Computed values

rock-salt MgO, nearest-neighbor F_{O}–N_{O} pair, charge +1, spin 1/2, about C2 symmetry, nucleus: Mg with 5 O at 2.05 to 2.11 Å and 1 N at 2.17 Å, 2.17 Å from the atom with the most spin, mean of 2 alike by PBEsol on HSE06 geometries (remark: the isotropic part lacks core polarization) -> isotropic ²⁵Mg hyperfine coupling a -2.99 MHz, axial ²⁵Mg hyperfine coupling b (A∥ = a + 2b) -1.49 MHz